First-principles data

[DD-PBE0] oxygen vacancy in 4:2:3 amorphous In-Ga-Zn oxide (In:Ga:Zn cation ratio), 168-atom cell, configuration 4 (remark: a learned potential made the glass; not checked against measurements): transition level below conduction band (+2/0, between each charge's most stable site) = 0.05 eV
[r²SCAN+rVV10] a free-standing (110) film of 8 cation layers cut from tetragonal (P42/nmc) Hf0.5Zr0.5O2, indexed on a 3.6 × 3.6 × 5.2 Å cell, Hf and Zr in alternate planes, with 2 × (O replaced by 2 F) on each face per 26 Å² cell (remark: not checked against measurements; it may have no barrier to the lower form; only metastable): mean bond length of F bound to 2 cations (at the face with the higher vacuum level) = 2.11 Å, mean Bader charge of F bound to 2 cations (at the face with the higher vacuum level) = -0.74 e, mean bond length of O bound to 3 cations (at the face with the higher vacuum level) = 2.10 Å, mean Bader charge of O bound to 3 cations (at the face with the higher vacuum level) = -1.32 e
[LAK on r²SCAN geometries] amorphous oxide of In and Ga in the atomic ratio 1:2, O atom (bonded to 1 In and 2 Ga; 2.62 Å from the defect) at an O vacancy (charge 0; the missing O was bonded to 1 In and 2 Ga; nearest metals Ga at 1.6 Å, Ga at 1.7 Å, In at 2.2 Å, In at 3.3 Å and Ga at 3.5 Å) (remark: such values missed their lab check; a learned potential made the glass): quadrupole coupling C_Q of ¹⁷O = 5.77 MHz
[r2SCAN] β-silicon nitride (space group P6₃/m), Cr interstitial (Crᵢ) (remark: this charge state isn't settled): Bader charge of the Cr atom (defect charge -1) = 0.51 e, Bader charge of the Cr atom (defect charge -3) = 0.41 e
[r2SCAN] hcp Ru (112̄4)[11̄00] symmetric tilt grain boundary containing Ta, one solute per 0.65 nm² of boundary area (remark: this method missed its lab check): segregation energy from a substitutional site in bulk Ru (negative if bound) (most stable site) = -0.42 eV
[r²SCAN ΔSCF on r²SCAN+rVV10 geometries] pristine Rh(111), Nb atom (in Cl4Nb; bonded to 4 Cl, and to 3 Rh of the surface) of reacted NbCl5 (split into Cl4Nb (on Rh) and Cl (on Rh)), areal coverage of 1.01 per square nanometer (remark: its lab check passed, but had no case like this; its calibration, in a metal, may not carry over; other products may be lower; less sure for a transition metal in a compound): core-level Nb 3d5/2 binding energy (from the Fermi level, calibrated to one measured line) = 204.71 eV
[transition-state theory on PBE0-D3(BJ)] gas-phase reaction AsH2(tBu) + NH3 → AsH2(NH2) + isobutane (remark: not checked against measurements; the barrier from the reactants' complex may be much higher): log10 of the rate per molecule in s⁻¹ under 100 Pa of the co-reactant (200 °C) = -25.0, log10 of the rate per molecule in s⁻¹ under 100 Pa of the co-reactant (300 °C) = -20.2, log10 of the rate per molecule in s⁻¹ under 100 Pa of the co-reactant (400 °C) = -16.8
[LDA] tetragonal (P42/nmc) Hf₀.₅Zr₀.₅O₂:Ga with Ga at a cation-site fraction of 18.8% and compensating V_O at an O-site fraction of 4.69%, fully relaxed, single Hf₁₃Zr₁₃Ga₆O₆₁ SQS (remark: not checked against measurements; the tetragonal cell is distorted, and is tetragonal only on average): mean optical permittivity = 5.06
[r²SCAN+rVV10] O_B–V_N complex in free-standing monolayer h-BN (remark: the same atoms are lower as another defect; not checked against measurements): binding energy (positive if they attract) (between neutral defects) = 6.16 eV
[transition-state theory on rev-vdW-DF2//r²SCAN+rVV10] Si(001)-(2×1):H, reaction Si2Cl6(g) + H* → SiCl3* + SiHCl3(g) (exchange with a surface group; the two bonds swap partners) at a surface Ge atom next to Si, lateral cell size 2.36 nm² (remark: not checked against measurements; a lower path may exist): log10 of the rate constant of crossing the barrier in s⁻¹ (from the adsorbed state, 800 °C) = 3.5, log10 of the rate constant of crossing the barrier in s⁻¹ (from the adsorbed state, 1000 °C) = 5.0
[ωB97M-V/SMD//B3LYP-D4] the second intermediate in the aqueous cleavage of the Si-N bond of Si(NH2)2F-NH2 (a cluster model of silicon nitride) by H3PO4, 3 further explicit waters, etchant at 1 mol/L, associative path; at this point: adduct: Si-N Wiberg bond order (bond to the leaving group) = 0.48, intrinsic atomic orbital charge on the central Si = 1.86 e, intrinsic atomic orbital charge on the leaving N = -0.77 e, Si-O Wiberg bond order (new bond) = 0.67
[B2GP-PLYP-D3(BJ)//ωB97X-D3(BJ)] gas-phase ion-pair formation e⁻ + ZnEt(NiPr2) → Zn(NiPr2)⁻ + C2H5⁺ + e⁻ (remark: not checked against measurements): thermochemical threshold energy at 0 K = 9.81 eV
[rev-vdW-DF2//r²SCAN+rVV10] bare Mo(110) surface, reaction C2H5S* + H2 → EtSH + H* at a full inhibitor layer of ethanethiol (bound by EtSH → C2H5S* + ½ H2; 5.9 per nm²), slab cell with a surface area of 1.54 nm² (remark: r2SCAN+rVV10 missed its lab check on layers' densities and losses): reaction energy (from the separated reactants to the adsorbed products) = 0.77 eV, reaction energy (from the separated reactants to the separated products) = 1.50 eV, desorption energy of the gaseous product = 0.73 eV
[ωB97M-V/SMD//B3LYP-D4 with no outer waters and a literature proton hydration energy] ionization of [Pt(OH)₂(H₂O)₄]²⁺ in water to H⁺ and the conjugate base [Pt(OH)₃(H₂O)₃]⁺ (remark: this method missed its lab check; the method's mean absolute error on like measurements is 4.1 log units): pKa at 25 °C = -9.1, standard Gibbs energy of reaction at 25 °C = -51.7 kJ/mol
[r2SCAN] silicon atom replacing iridium at the Σ3 [11̄0](111) symmetric tilt grain boundary in IrAl of CsCl type, one solute per 0.62 nm² of boundary area (remark: not checked against measurements): segregation energy from a substitutional site in bulk IrAl (negative if bound) (most stable site) = -2.45 eV
[r2SCAN] amorphous In-Ga-Zn-O (In:Ga:Zn = 3:1:1), O atom (bonded to 3 In and 1 Ga; 3.03 Å from the defect) at an O vacancy (charge 0; the missing O was bonded to 3 In; nearest metals In at 1.9 Å, In at 1.9 Å, In at 2.0 Å, Ga at 3.5 Å and In at 3.8 Å) (remark: not checked against measurements; a learned potential made the glass; with the core hole its sign may differ): initial-state O 1s binding-energy shift (relative to its element's mean in the defect-free film) = 0.49 eV, initial-state O 1s binding-energy shift (relative to the same atom without the defect) = 0.08 eV
[transition-state theory on rev-vdW-DF2//r²SCAN+rVV10] amorphous HfO₂ with 6.7 OH per 100 Å² of surface, reaction O-H* + Hf(NMe2)4 → O-Hf(NMe2)3* + HNMe2 (Hf(NMe2)4 = tetrakis(dimethylamido)hafnium) at a full inhibitor layer of (diethylamino)trimethylsilane (bound by SiMe3(NEt2) + H* → SiC3H9* + C4H11N; 2.5 per nm²), less one molecule per cell,, lateral cell area 1.19 nm², under 10 Pa of gas (remark: not checked against measurements; from a constrained structure, not a true saddle; one patch of a glass that a learned potential made; the top may be a constrained point on the way into the layer; with estimated vibrations): Arrhenius activation energy of the reaction from the adsorbed state (250 °C) = 0.39 eV, log10 of the rate constant of the reaction from the adsorbed state in s⁻¹ (250 °C) = 8.3, log10 of the reaction probability per collision (250 °C) = -4.3
[HSE06 ΔSCF on r²SCAN geometries] amorphous In2O3, O atom (neighbours In at 2.03 Å (which has 4 O), In at 2.09 Å (5 O), In at 2.17 Å (5 O); 3.52 Å from the defect) at interstitial H (charge -1; as H on metal; nearest metals In at 1.8 Å, In at 2.0 Å, In at 3.1 Å, In at 3.4 Å and In at 3.4 Å) (remark: not checked against measurements; a learned potential made the glass; usually not the lowest form at this charge; includes a lasting rearrangement of the glass; without the cell's charged background, about 0.2 eV higher per unit of positive charge): core-level O 1s binding-energy shift (relative to its element's mean in the defect-free film) = -0.25 eV
[r²SCAN on r²SCAN+rVV10 geometries] amorphous SiO2 with 4.1 OH per nm², N atom (in a molecule with no bond to the surface; bonded to H and 2 Si; accepting an H bond from O, donating an H bond to O) of intact adsorbed SiMe3(NHSiMe3), coverage 0.69 per nm² (remark: one small patch, and a learned potential made the glass; the surface is metastable, as it has a lower form): Bader charge of N (ground state) = -1.95 e, Bader charge of N (with the core hole, counting its charge) = -1.54 e, adsorbate's gain of Bader electrons with the core hole (which overstates the charge transfer) = 0.10
[scalar-relativistic MP2] isolated neutral Be–La diatomic system, lowest-energy state found, separate α and β spatial orbitals (remark: unlike r2SCAN's): net number of unpaired spins (2 Å apart) = 1
[DLPNO-CCSD(T)/CBS//B3LYP-D4 plus ωB97M-V/SMD solvation] aqueous cleavage of the Si-F bond of Si(OSiH3)3-F (a cluster model of fluorinated SiO2) by OH⁻, 3 extra explicit H2O, [etchant] = 1 M, associative pathway (remark: this method missed its lab check; rough, as its top isn't a saddle): Gibbs energy barrier at 25 °C (largest rise from the reactants or any minimum reached first) = 49.5 kJ/mol, log10 of the Eyring rate per bond in s⁻¹ (25 °C, 1 mol/L of etchant) = 4.1
[r²SCAN with HSE06 band edges] β-Ga2O3 (space group C2/m), Br on O's site, on the 4i site with 3 Ga neighbours at a mean 1.91 Å, with the pure elements as reservoirs (remark: not converged with the cell's size; not checked against measurements): formation energy with Fermi level in mid gap = 3.17 eV, most stable charge with Fermi level in mid gap = 1 e
[r²SCAN + transition-state theory] an O vacancy holding two H in amorphous InGaZnO4 (cooled at 3 K/ps), mean over sites (remark: a learned potential made the glass; not checked against measurements; in r2SCAN it would probably ionise first at some sites): log10 of the lowest-barrier hop's rate per second (charge 0, H moves among the metals, at 100 °C) = 4.2, log10 of the lowest-barrier hop's rate per second (charge 0, H moves among the metals, at 250 °C) = 6.8, log10 of the lowest-barrier hop's rate per second (charge 0, H moves among the metals, at 400 °C) = 8.3
[transition-state theory on CCSD(T)//PBE0-D3(BJ)] gas-phase reaction Rh(MeCp)(cod) + H2 → RhH(cod) + MeCpH, cod: 1,5-cyclooctadiene (remark: not checked against measurements; the saddle lies below the separated products; oxidative addition wasn't searched): log10 of the rate per molecule in s⁻¹ under 100 Pa of the co-reactant (200 °C) = -14.6, log10 of the rate per molecule in s⁻¹ under 100 Pa of the co-reactant (300 °C) = -11.4, log10 of the rate per molecule in s⁻¹ under 100 Pa of the co-reactant (400 °C) = -9.1
[TASK] near-interface oxygen vacancy in a-HfO₂/a-InGaZnO₄, at a depth of 4.0 Å in amorphous InGaZnO₄ from interface 1, 3-fold coordinated by Ga (remark: one site in one model; one charge is only metastable; the glass itself may hold the carrier; includes a wider rearrangement of the stack; not converged with the cell's size; a lower structure may be missing; the same calculation in HSE06 missed its lab check): transition level above valence band of amorphous InGaZnO4 (+2/+1) = 2.73 eV
[RPBE] Te at the Σ5 (210)[001] symmetric tilt grain boundary in fcc Cu, one solute atom per 0.86 nm² (remark: only its sign in r2SCAN was checked against measurements): Rice-Wang change in the work of separation per solute atom (negative if embrittling) (solute left where the cleavage finds it) = -1.94 eV
[RPBE] Pt_4 on O-terminated TiN(111), O filling every site of the next N layer, lowest-energy structure found, unreacted with the surface (remark: the same calculation in r2SCAN+rVV10 missed its lab check; a larger cell may hold a lower, longer shape; rests on an intact structure that is metastable against reacting with the surface; an idealized termination): energy per atom relative to the bulk metal = 2.01 eV, binding energy per atom against free atoms (positive if bound) = 2.82 eV, energy to split into adsorbed clusters of 2 and 2 atoms = 3.81 eV
[PBEsol] tetragonal Lu₂Ni₂In (space group P4/mbm), crystal structure from r2SCAN: product ρλ of resistivity and mean free path (constant mean free path, along a) = 16.6 ×10⁻¹⁶ Ω m², product ρλ of resistivity and mean free path (constant mean free path, along c) = 12.4 ×10⁻¹⁶ Ω m², product ρλ of resistivity and mean free path (constant mean free path, from the conductivity's mean over directions) = 15.0 ×10⁻¹⁶ Ω m²
[PBE0-D3(BJ)//ωB97X-D3(BJ)] MoBr₄ → MoBr₃ + Br (gas phase) (remark: not checked against measurements): bond dissociation energy at 0 K = 2.89 eV
[HSE06] monoclinic zirconium dioxide, Ti substitutional on Zr (Ti_{Zr}), charge +2, spin 1, about C1 symmetry, nucleus: O with 1 Ti at 2.11 Å and 2 Zr at 2.27 to 2.33 Å, with the most spin (remark: a lower, rearranged state exists): net p spin on the atom (in its PAW sphere) = 0.681 electrons
[ωB97M-V/SMD//B3LYP-D4] third transition state in the aqueous cleavage of the Si-O bond of Si(OH)2F-OSiH3 (a cluster model of SiO2) by acetic acid, 3 further explicit waters, etchant at 1 mol/L, associative path; at this point: Si-O breaks: Si-O Wiberg bond order (bond to the leaving group) = 0.21, intrinsic atomic orbital charge on the central Si = 1.95 e, intrinsic atomic orbital charge on the leaving O = -0.86 e
[PBEsol + transition-state theory with r²SCAN vibrations] orthorhombic Al₃Ni (space group Pnma), Al self-interstitial (Alᵢ) (remark: the same calculation in r2SCAN missed its lab check on diffusion in compounds; its lowest form is Al on Ni's site plus Ni interstitial): log10 of the defect's own diffusion coefficient in cm²/s at 300 °C (along a) = -7.6